First-principles data

Compound; Space group; Theory; Result; observed
BrPZn2; #3; PBEsol; "ρ 4.830 g cm⁻³; mean nearest-neighbour distance 2.343 Å; cell parameter a 6.885 Å; unit-cell edge length b 3.959 Å; unit-cell parameter c 9.145 Å; lattice angle β of the conventional cell 91.11 deg"; -
ordered AlSb0.75As0.25; #215; r2SCAN; "ρ 4.097 g cm⁻³; mean nearest-neighbour distance 2.571 Å; cell parameter a 6.056 Å; mean As–neighbor distance (4 nearest neighbors) 2.518 Å; mean Sb–neighbor distance (4 nearest neighbors) 2.659 Å"; -
Bi2S2Sb2Se3Te; #8; PBE+D3(BJ); "ρ 6.615 g cm⁻³; mean nearest-neighbour distance 2.794 Å; cell parameter a 19.18 Å; unit-cell edge length b 4.086 Å; unit-cell parameter c 7.057 Å; lattice angle β of the conventional cell 98.35 deg"; -
SiGeO4; P63mc; PBEsol; "ρ 2.412 g cm⁻³; mean nearest-neighbour distance 1.628 Å; cell parameter a 5.434 Å; unit-cell parameter c 8.868 Å; mean Si–neighbor distance (4 nearest neighbors) 1.611 Å; mean Ge–neighbor distance (4 nearest neighbors) 1.716 Å"; -
CN3Ta4; #42; PBEsol; "ρ 14.96 g cm⁻³; mean nearest-neighbour distance 2.213 Å; cell parameter a 5.725 Å; unit-cell edge length b 5.900 Å; unit-cell parameter c 10.22 Å; mean C–neighbor distance (6 nearest neighbors) 2.221 Å"; -
B4P3Sb; #215; PBEsol; "ρ 4.125 g cm⁻³; mean nearest-neighbour distance 2.016 Å; cell parameter a 4.700 Å; mean P–neighbor distance (4 nearest neighbors) 1.994 Å; mean Sb–neighbor distance (4 nearest neighbors) 2.170 Å"; -
ordered Mg0.5Cd0.5O; #123; r2SCAN; "ρ 6.020 g cm⁻³; mean nearest-neighbour distance 2.266 Å; mean Mg–neighbor distance (6 nearest neighbors) 2.266 Å; mean Cd–neighbor distance (6 nearest neighbors) 2.266 Å"; -
F3H6LaY2; #166; PBEsol; "ρ 3.560 g cm⁻³; mean nearest-neighbour distance 2.161 Å; cell parameter a 6.802 Å; unit-cell parameter c 13.26 Å; mean La–neighbor distance (8 nearest neighbors) 2.326 Å; mean Y–neighbor distance (8 nearest neighbors) 2.217 Å"; -
Co6FePt; #225; PBEsol; "ρ 11.20 g cm⁻³; mean nearest-neighbour distance 2.512 Å; cell parameter a 7.104 Å; mean Co–neighbor distance (12 nearest neighbors) 2.512 Å"; -
AlGaIn2P4; #6; r2SCAN; "ρ 4.077 g cm⁻³; mean nearest-neighbour distance 2.412 Å; cell parameter a 6.596 Å; unit-cell edge length b 3.998 Å; unit-cell parameter c 6.954 Å; lattice angle β of the conventional cell 90.03 deg"; -
AlGaIn2S2Te2; #5; PBE; "ρ 4.471 g cm⁻³; mean nearest-neighbour distance 2.605 Å; cell parameter a 10.80 Å; unit-cell edge length b 8.519 Å; unit-cell parameter c 6.498 Å; lattice angle β of the conventional cell 126.7 deg"; -
Cl12CsIn2Li2Rb3; #160; r2SCAN; "ρ 3.248 g cm⁻³; mean nearest-neighbour distance 2.739 Å; cell parameter a 7.213 Å; unit-cell parameter c 36.02 Å; mean Cs–neighbor distance (12 nearest neighbors) 3.659 Å; mean Rb–neighbor distance (12 nearest neighbors) 3.634 Å"; -
Nb3TaAl8; Cm; PBEsol; "ρ 5.881 g cm⁻³; mean nearest-neighbour distance 2.692 Å; cell parameter a 7.837 Å; unit-cell edge length b 7.844 Å; unit-cell parameter c 6.508 Å; lattice angle β of the conventional cell 107.5 deg"; -
AlInGa4As6; C222; PBE; "ρ 4.902 g cm⁻³; mean nearest-neighbour distance 2.501 Å; cell parameter a 5.814 Å; unit-cell edge length b 17.45 Å; unit-cell parameter c 5.813 Å; mean In–neighbor distance (4 nearest neighbors) 2.636 Å"; -
Al3GaH16K2Rb2; #12; PBEsol; "ρ 2.430 g cm⁻³; mean nearest-neighbour distance 1.896 Å; cell parameter a 10.16 Å; unit-cell edge length b 11.01 Å; unit-cell parameter c 7.167 Å; lattice angle β of the conventional cell 134.8 deg"; -
HgSeTe3Zn3; #8; r2SCAN; "ρ 6.211 g cm⁻³; mean nearest-neighbour distance 2.593 Å; cell parameter a 16.08 Å; unit-cell edge length b 4.306 Å; unit-cell parameter c 7.484 Å; lattice angle β of the conventional cell 117.6 deg"; -
Al7Ga2InP10; #6; PBE; "ρ 2.924 g cm⁻³; mean nearest-neighbour distance 2.387 Å; cell parameter a 6.796 Å; unit-cell edge length b 3.926 Å; unit-cell parameter c 16.18 Å; lattice angle β of the conventional cell 98.02 deg"; -
Y3AgAu2Mg3; Amm2; r2SCAN; "ρ 6.850 g cm⁻³; mean nearest-neighbour distance 2.880 Å; cell parameter a 4.478 Å; unit-cell edge length b 12.23 Å; unit-cell parameter c 7.447 Å; mean Ag–neighbor distance (6 nearest neighbors) 2.962 Å"; -
ordered Cd0.25Hg0.75S; #215; PBEsol; "ρ 6.897 g cm⁻³; mean nearest-neighbour distance 2.537 Å; cell parameter a 5.875 Å; mean Hg–neighbor distance (4 nearest neighbors) 2.549 Å; mean Cd–neighbor distance (4 nearest neighbors) 2.530 Å"; -
In2AlGa5N2As6; Cm; PBE; "ρ 5.241 g cm⁻³; mean nearest-neighbour distance 2.245 Å; cell parameter a 11.06 Å; unit-cell edge length b 7.917 Å; unit-cell parameter c 7.836 Å; lattice angle β of the conventional cell 90.08 deg"; -
Li3Al2GaS6; C2; PBE+D3(BJ); "ρ 2.520 g cm⁻³; mean nearest-neighbour distance 2.317 Å; cell parameter a 11.18 Å; unit-cell edge length b 5.516 Å; unit-cell parameter c 7.358 Å; lattice angle β of the conventional cell 101.8 deg"; -
Ag2Au2InY; #44; LDA; "ρ 11.87 g cm⁻³; mean nearest-neighbour distance 2.848 Å; cell parameter a 5.367 Å; unit-cell edge length b 5.505 Å; unit-cell parameter c 7.701 Å; mean Ag–neighbor distance (6 nearest neighbors) 2.708 Å"; -
SnGeBi2Sb2Te8; C2/m; r2SCAN; "ρ 7.002 g cm⁻³; mean nearest-neighbour distance 2.992 Å; cell parameter a 26.78 Å; unit-cell edge length b 4.315 Å; unit-cell parameter c 7.735 Å; lattice angle β of the conventional cell 96.12 deg"; -
SSeTe4Zn6; #5; PBEsol; "ρ 5.520 g cm⁻³; mean nearest-neighbour distance 2.478 Å; cell parameter a 5.890 Å; unit-cell edge length b 17.61 Å; unit-cell parameter c 5.879 Å; lattice angle β of the conventional cell 90.01 deg"; -
SSeSi; #24; PBEsol; "ρ 3.272 g cm⁻³; mean nearest-neighbour distance 2.198 Å; cell parameter a 5.544 Å; unit-cell edge length b 5.738 Å; unit-cell parameter c 8.878 Å; mean S–neighbor distance (2 nearest neighbors) 2.154 Å"; SSeSi (phase not stated): density 2.67 g/cm³ (orthorhombic, shock-synthesised, X-ray density)
BaCaO6Sn2; #225; PBE; "ρ 6.044 g cm⁻³; mean nearest-neighbour distance 2.233 Å; cell parameter a 8.249 Å; mean Ba–neighbor distance (12 nearest neighbors) 2.917 Å; mean Ca–neighbor distance (12 nearest neighbors) 2.917 Å"; -
AlGa2N4Y; #6; PBEsol; "ρ 5.129 g cm⁻³; mean nearest-neighbour distance 1.946 Å; cell parameter a 5.745 Å; unit-cell edge length b 3.291 Å; unit-cell parameter c 10.66 Å; lattice angle β of the conventional cell 90.62 deg"; -
AuBiPtSn; #156; PBE; "ρ 12.51 g cm⁻³; mean nearest-neighbour distance 2.807 Å; mean Pt–neighbor distance (8 nearest neighbors) 2.843 Å; mean Au–neighbor distance (8 nearest neighbors) 2.952 Å"; -
Li4OS3; #156; PBEsol; "ρ 2.083 g cm⁻³; mean nearest-neighbour distance 2.192 Å; cell parameter a 3.805 Å; unit-cell parameter c 8.899 Å; ⟨dNN⟩ for O 1.743 Å; ⟨dNN⟩ for S 2.017 Å"; -
AlAs8Ga5In2; #8; r2SCAN; "ρ 5.175 g cm⁻³; mean nearest-neighbour distance 2.475 Å; cell parameter a 14.17 Å; unit-cell edge length b 8.165 Å; unit-cell parameter c 8.179 Å; lattice angle β of the conventional cell 125.2 deg"; -
AlB2-type B2Ti; #191; PBE; "ρ 4.492 g cm⁻³; mean nearest-neighbour distance 1.961 Å; mean Ti–neighbor distance (12 nearest neighbors) 2.380 Å"; density 4.52 g/cm³ (AlB2 type, X-ray density)
Mn4Ni7Pt5; #35; PBEsol; "ρ 13.43 g cm⁻³; mean nearest-neighbour distance 2.540 Å; cell parameter a 7.266 Å; unit-cell edge length b 7.405 Å; unit-cell parameter c 7.381 Å; mean Mn–neighbor distance (12 nearest neighbors) 2.600 Å"; -